Calculated properties

perovskite CaTiO3 with 1 Y for Ti and 1 Ta for Ti in 8 formula units, lowest arrangement found, stress-free, space group P1, pseudocubic axes a ≤ b ≤ c by DFT-PBEsol (remark: not checked against measurements; the cell is polar, so this may be a frozen ferroelectric's response; includes local shifts around the defects) -> ionic polarization P_ion (nominal charges) 6.3 μC/cm2
perovskite cell of 8 SrTiO₃ units with co-substitution of 1 Ti by Ta and 1 O by N, lowest arrangement found, stress-free, space group P1, pseudocubic axes a ≤ b ≤ c by r2SCAN+rVV10 (remark: not checked against measurements; the cell is polar, so this may be a frozen ferroelectric's response; omits the quantum motion that keeps real SrTiO3 non-polar; includes local shifts around the defects) -> ionic polarization P_ion (nominal charges) 11.5 μC/cm2
perovskite BaTiO3, (001) film at -1% biaxial strain, space group Cm, pseudocubic axes a ≤ b by r2SCAN+rVV10 (remark: not checked against measurements; functionals give different space groups; the cell is polar, so this may be a frozen ferroelectric's response) -> ionic polarization P_ion (nominal charges) 23.3 μC/cm2
(Be, W) co-doped rutile TiO₂ with 1 Be and 1 W on Ti sites in 8 formula units, lowest arrangement found, stress-free, space group P1, the ideal rutile cell's axes a ≤ b by DFT-PBEsol (remark: not checked against measurements; the rutile cell is partly reconstructed; the cell is polar, so this may be a frozen ferroelectric's response; undoped rutile TiO2 comes out much too soft; includes local shifts around the defects) -> ionic polarization P_ion (nominal charges) 22.0 μC/cm2
rutile-phase TiO₂ containing 2 Ga in place of Ti and 1 vacant O site per 8 formula units, lowest arrangement found, (110) film at +2% biaxial strain, space group P1, the ideal rutile cell's axes a ≤ b by r2SCAN+rVV10 (remark: not checked against measurements; for one orientation of the dopants; the cell is polar, so this may be a frozen ferroelectric's response; undoped rutile TiO2 comes out much too soft; includes local shifts around the defects) -> ionic polarization P_ion (nominal charges) 14.1 μC/cm2
perovskite KTaO3, (001) film at -3% biaxial strain, space group P4mm, pseudocubic axes a ≤ b by DFT-PBEsol (remark: not checked against measurements; functionals give different space groups; the soft mode is very sensitive to the pseudopotentials) -> ionic polarization P_ion (nominal charges) 29.1 μC/cm2
perovskite cell of 4 SrTiO₃ units with co-substitution of 1 Ti by Y and 1 O by F, lowest arrangement found, stress-free, space group P1, pseudocubic axes a ≤ b ≤ c by DFT-PBEsol (remark: not checked against measurements; the cell is polar, so this may be a frozen ferroelectric's response; omits the quantum motion that keeps real SrTiO3 non-polar; includes local shifts around the defects) -> ionic polarization P_ion (nominal charges) 14.2 μC/cm2
perovskite SrTiO₃:Al,Nb (1 Al_Ti + 1 Nb_Ti per 8 f.u.), lowest arrangement found, stress-free, space group Pm, pseudocubic axes a ≤ b ≤ c by DFT-PBEsol (remark: not checked against measurements; the cell is polar, so this may be a frozen ferroelectric's response; omits the quantum motion that keeps real SrTiO3 non-polar; includes local shifts around the defects) -> ionic polarization P_ion (nominal charges) 6.0 μC/cm2
perovskite SrTiO₃:Bi,Li (1 Bi_Sr + 1 Li_Sr per 8 f.u.), lowest arrangement found, stress-free, space group P4mm, pseudocubic axes a ≤ b ≤ c by DFT-PBEsol (remark: not checked against measurements; the cell is polar, so this may be a frozen ferroelectric's response; omits the quantum motion that keeps real SrTiO3 non-polar; includes local shifts around the defects) -> ionic polarization P_ion (nominal charges) 38.9 μC/cm2
Zr-doped anatase TiO₂ (4 Zr replacing Ti per 8 f.u.), one quasi-random cell, stress-free, space group P21, the ideal anatase cell's axes a ≤ b by DFT-PBEsol (remark: not checked against measurements; functionals disagree on how polar it is; the cell is polar, so this may be a frozen ferroelectric's response; includes local shifts around the defects) -> ionic polarization P_ion (nominal charges) 3.6 μC/cm2
rutile-phase TiO₂ containing 2 Al in place of Ti and 1 vacant O site per 16 formula units, lowest arrangement found, (001) film at -1% biaxial strain, space group Fmm2, the ideal rutile cell's axes a ≤ b by DFT (LDA) (remark: not checked against measurements; the rutile cell can't hold a distortion that may lower it; functionals disagree on whether it's polar; the cell is polar, so this may be a frozen ferroelectric's response; undoped rutile TiO2 comes out much too soft; includes local shifts around the defects) -> ionic polarization P_ion (nominal charges) 7.7 μC/cm2
perovskite SrTiO3 with 4 Ca for Sr in 8 formula units, one quasi-random cell, (110) film at -2% biaxial strain, space group Pm, pseudocubic axes a ≤ b by DFT-PBEsol (remark: not checked against measurements; the perovskite cell's tilts and polarity may come from its cation order; for one orientation of the dopants; the cell is polar, so this may be a frozen ferroelectric's response; omits the quantum motion that keeps real SrTiO3 non-polar; includes local shifts around the defects) -> ionic polarization P_ion (nominal charges) 26.0 μC/cm2
rutile TiO2 with 1 Ba for Ti and 1 O vacancy in 12 formula units, lowest arrangement found, stress-free, space group P1, the ideal rutile cell's axes a ≤ b by DFT-PBEsol (remark: not checked against measurements; the rutile cell is probably only metastable; the rutile cell is partly reconstructed; the rutile cell can't hold a distortion that may lower it; the cell is polar, so this may be a frozen ferroelectric's response; undoped rutile TiO2 comes out much too soft; includes local shifts around the defects) -> ionic polarization P_ion (nominal charges) 20.6 μC/cm2
(001)-oriented SrTiO₃/BaZrO₃ perovskite superlattice, 2 and 2 cation planes in turn, stress-free, space group Pc, pseudocubic axes a ≤ b by DFT-PBEsol (remark: not checked against measurements; the cell is polar, so this may be a frozen ferroelectric's response; omits the quantum motion that keeps real SrTiO3 non-polar) -> ionic polarization P_ion (nominal charges) 19.9 μC/cm2
a (110) superlattice of rutile TiO2 and GeO2, 1 and 3 cation planes in turn, stress-free, space group Pmmm, the ideal rutile cell's axes a ≤ b by r2SCAN+rVV10 (remark: not checked against measurements; functionals disagree on whether it's polar; undoped rutile TiO2 comes out much too soft) -> ionic polarization P_ion (nominal charges) 0.0 μC/cm2
perovskite NaTaO3, (001) film at +3% biaxial strain, space group Cc, pseudocubic axes a ≤ b by r2SCAN+rVV10 (remark: not checked against measurements; the cell is polar, so this may be a frozen ferroelectric's response; the soft mode is very sensitive to the pseudopotentials) -> ionic polarization P_ion (nominal charges) 24.1 μC/cm2
(111)-oriented SrTiO₃/CaHfO₃ perovskite superlattice, 1 and 1 cation planes in turn, stress-free, space group Pc, pseudocubic axes a ≤ b ≤ c by r2SCAN+rVV10 (remark: not checked against measurements; the cell is polar, so this may be a frozen ferroelectric's response; omits the quantum motion that keeps real SrTiO3 non-polar) -> ionic polarization P_ion (nominal charges) 2.5 μC/cm2
perovskite SrTiO₃ with 1 Ti replaced by Zr in a supercell of 4 formula units, (001) film clamped to the lattice of SrMoO3, space group P1, pseudocubic axes a ≤ b by r2SCAN+rVV10 (remark: not checked against measurements; for one orientation of the dopants; the cell is polar, so this may be a frozen ferroelectric's response; omits the quantum motion that keeps real SrTiO3 non-polar; includes local shifts around the defects) -> ionic polarization P_ion (nominal charges) 14.8 μC/cm2
superlattice built from repeated rutile TiO₂/SiO₂ (110) bilayers, 1 and 1 cation planes in turn, stress-free, space group Pmm2, the ideal rutile cell's axes a ≤ b by DFT (LDA) (remark: not checked against measurements; the cell is polar, so this may be a frozen ferroelectric's response; undoped rutile TiO2 comes out much too soft) -> ionic polarization P_ion (nominal charges) 7.5 μC/cm2
BaTiO₃ perovskite (2 Ga_Ti + 1 O vacancy per 8 f.u.), lowest arrangement found, stress-free, space group P4mm, pseudocubic axes a ≤ b ≤ c by DFT-PBEsol (remark: not checked against measurements; the cell is polar, so this may be a frozen ferroelectric's response; includes local shifts around the defects) -> ionic polarization P_ion (nominal charges) 16.2 μC/cm2
perovskite BaTiO3 with 1 Y for Ti and 1 Nb for Ti in 8 formula units, lowest arrangement found, stress-free, space group Cm, pseudocubic axes a ≤ b ≤ c by DFT-PBEsol (remark: not checked against measurements; the cell is polar, so this may be a frozen ferroelectric's response; includes local shifts around the defects) -> ionic polarization P_ion (nominal charges) 25.8 μC/cm2
rutile polymorph of TiO₂, (100) film strained 25% of the way to the lattice of IrO2, space group P42/mnm, the ideal rutile cell's axes by r2SCAN+rVV10 (remark: not checked against measurements; functionals disagree on whether it's polar; its symmetry isn't settled; undoped rutile TiO2 comes out much too soft) -> ionic polarization P_ion (nominal charges) 0.0 μC/cm2
perovskite SrTiO₃ with 6 Sr replaced by Ca in a supercell of 8 formula units, one quasi-random cell, stress-free, space group P42mc, pseudocubic axes a ≤ b ≤ c by DFT (LDA) (remark: not checked against measurements; the perovskite cell's tilts and polarity may come from its cation order; the cell is polar, so this may be a frozen ferroelectric's response; omits the quantum motion that keeps real SrTiO3 non-polar; includes local shifts around the defects) -> ionic polarization P_ion (nominal charges) 22.3 μC/cm2
a (100) superlattice of rutile TiO2 and ZrO2, 3 and 1 cation planes in turn, stress-free, space group P2, the ideal rutile cell's axes by DFT (LDA) (remark: not checked against measurements; the cell is polar, so this may be a frozen ferroelectric's response; undoped rutile TiO2 comes out much too soft) -> ionic polarization P_ion (nominal charges) 15.4 μC/cm2
rutile-phase TiO₂ containing 2 Al in place of Ti and 1 vacant O site per 16 formula units, lowest arrangement found, (101) film clamped to the lattice of RuO2, space group P1, the ideal rutile cell's axes by r2SCAN+rVV10 (remark: not checked against measurements; the rutile cell can't hold a distortion that may lower it; for one orientation of the dopants; the cell is polar, so this may be a frozen ferroelectric's response; undoped rutile TiO2 comes out much too soft; includes local shifts around the defects) -> ionic polarization P_ion (nominal charges) 7.7 μC/cm2
Ca-doped Sr₄Ti₃O₁₀ (Ruddlesden-Popper phase, 4 Sr replaced per 2 formula units), lowest arrangement found, stress-free, space group Aea2, the ideal Ruddlesden-Popper cell's axes a ≤ b by r2SCAN+rVV10 (remark: not checked against measurements; the Ruddlesden-Popper cell can't hold tilts that may lower it; the cell is polar, so this may be a frozen ferroelectric's response; includes local shifts around the defects) -> ionic polarization P_ion (nominal charges) 8.7 μC/cm2
perovskite SrTiO3 with 1 Nb for Ti and 1 N for O in 8 formula units, lowest arrangement found, stress-free, space group P1, pseudocubic axes a ≤ b ≤ c by r2SCAN+rVV10 (remark: not checked against measurements; the cell is polar, so this may be a frozen ferroelectric's response; omits the quantum motion that keeps real SrTiO3 non-polar; includes local shifts around the defects) -> ionic polarization P_ion (nominal charges) 16.3 μC/cm2
rutile-phase TiO₂ containing 2 Al in place of Ti and 1 vacant O site per 8 formula units, lowest arrangement found, (100) film at +2% biaxial strain, space group P1, the ideal rutile cell's axes by DFT-PBEsol (remark: not checked against measurements; the cell is polar, so this may be a frozen ferroelectric's response; undoped rutile TiO2 comes out much too soft; includes local shifts around the defects) -> ionic polarization P_ion (nominal charges) 15.8 μC/cm2
rutile TiO₂ supercell (8 formula units) containing 1 interstitial Li plus 1 Y substituting for Ti, lowest arrangement found, stress-free, space group P1, the ideal rutile cell's axes a ≤ b by DFT (LDA) (remark: not checked against measurements; the cell is polar, so this may be a frozen ferroelectric's response; undoped rutile TiO2 comes out much too soft; includes local shifts around the defects) -> ionic polarization P_ion (nominal charges) 10.6 μC/cm2
Y-doped CaTiO₃ perovskite with 1 Y on Ti sites and 1 interstitial hydrogen per 8 f.u., lowest arrangement found, stress-free, space group P1, pseudocubic axes a ≤ b ≤ c by DFT-PBEsol (remark: not checked against measurements; the cell is polar, so this may be a frozen ferroelectric's response; includes local shifts around the defects) -> ionic polarization P_ion (nominal charges) 12.9 μC/cm2
Al-doped SrTiO₃ perovskite with 1 Al on Ti sites and 1 interstitial hydrogen per 8 f.u., lowest arrangement found, stress-free, space group P1, pseudocubic axes a ≤ b ≤ c by DFT (LDA) (remark: not checked against measurements; the cell is polar, so this may be a frozen ferroelectric's response; omits the quantum motion that keeps real SrTiO3 non-polar; includes local shifts around the defects) -> ionic polarization P_ion (nominal charges) 7.7 μC/cm2
perovskite cell of 8 SrTiO₃ units with co-substitution of 4 Sr by La and 4 Ti by Sc, one quasi-random cell, stress-free, space group P1, pseudocubic axes a ≤ b ≤ c by r2SCAN+rVV10 (remark: not checked against measurements; the cell is polar, so this may be a frozen ferroelectric's response; omits the quantum motion that keeps real SrTiO3 non-polar; includes local shifts around the defects) -> ionic polarization P_ion (nominal charges) 10.4 μC/cm2